{"formula": "ZnCd2In3P3Se3", "sg": "Cm", "xc": "WC", "average electron effective mass [mₑ]": 0.05}
{"formula": "Cs2InCrI2Cl4", "sg": "I4/mmm", "xc": "PBEsol", "remark": "doubtful", "average electron effective mass [mₑ]": 0.20}
{"formula": "MgCd2Cl6", "sg": "C2/m", "xc": "r²SCAN+D3(BJ)", "average electron effective mass [mₑ]": 0.43}
{"formula": "Mo3S2Se3Te", "sg": "Cm", "xc": "HSE06+D3(BJ)", "remark": "doubtful", "average electron effective mass [mₑ]": 0.58}
{"formula": "ordered Sc0.25In0.5Al0.25N", "sg": "R3m", "xc": "r²SCAN+D3(BJ)-ATM", "average electron effective mass [mₑ]": 0.44}
{"formula": "Ga2TeSe", "sg": "C2/m", "case": "sheet, 2 layers", "xc": "r²SCAN+rVV10", "average electron effective mass [mₑ]": 0.25}
{"formula": "CaSn2S5", "sg": "Pmmn", "case": "sheet, 2 ML", "xc": "rVV10", "average electron effective mass [mₑ]": 0.28}
{"formula": "CdZn4S3Te2", "sg": "Imm2", "xc": "PBEsol", "average electron effective mass [mₑ]": 0.11}
{"formula": "YMoN3", "sg": "Ama2", "xc": "PBEsol", "remark": "doubtful", "average electron effective mass [mₑ]": 0.65}
{"formula": "ZrSeHI", "sg": "R3m", "xc": "HLE16", "average electron effective mass [mₑ]": 1.39}
{"formula": "Cs2CaCl2IBr", "sg": "Cmcm", "xc": "HSE06", "average electron effective mass [mₑ]": 0.37}
{"formula": "BaPb4Se5", "sg": "Immm", "xc": "r²SCAN", "remark": "doubtful", "average electron effective mass [mₑ]": 0.35}
{"formula": "Mg2Hg4Se5S", "sg": "P1", "xc": "HSE06", "average electron effective mass [mₑ]": 0.09}
{"formula": "Al3GaN3P", "sg": "Pm", "xc": "PBEsol", "remark": "doubtful: the gap is so narrow that the bands may be inverted", "average electron effective mass [mₑ]": 0.22}
{"formula": "Ba2Cu2TeSe2", "sg": "P-1", "xc": "r²SCAN", "average electron effective mass [mₑ]": 0.54}
{"formula": "Cd2SnBr6", "sg": "C2/m", "xc": "r²SCAN+D3(BJ)", "average electron effective mass [mₑ]": 0.57}